wurtzite MgO, (11$\bar{2}$0) in-plane biaxial strain of -3% / DFT-PBE / calculated energy gap: 3.48 eV; vs measured: unstrained MgO (rocksalt, Fm-3m): band gap 7.77 eV (300 K)
Ga$_{5}$In$_{3}$Se$_{5}$Te$_{3}$ (P3m1, #156), (0001) in-plane biaxial strain of -3% / PBE+D3(BJ) / calculated energy gap: 0.00 eV
Ba$_{2}$O$_{6}$TiZr (P4/mmm, #123), at p = 16 GPa / DFT-PBE (remark: doubtful) / conduction-band effective mass: 0.64 mₑ
N$_{2}$VW (P3m1, #156) / PET-OMat-S (machine-learned potential) (remark: without LO-TO splitting) / highest Γ-point phonon frequency: 627 cm-1
As$_{6}$GaIn$_{5}$ (Pm, #6), (010) in-plane biaxial strain of +0.75% / DFT-PBE / cell volume per atom: 28.8 Å³/atom
CuH$_{2}$NaO$_{2}$ (P$\bar{4}$m2, #115) / MACE-MPA-0 (machine-learned potential) / cell volume per atom: 10.7 Å³/atom
reidite (O$_{4}$SiZr), (100) in-plane biaxial strain of +2% / DFT-PBEsol / ε(0): 16.3; vs measured: unstrained O4SiZr (phase not stated): static permittivity 12.6 (at 1 MHz)
BiSbSe$_{3}$, isolated sheet / DFT-PBE / E$_{vac}$ − E$_{CBM}$: 4.67 eV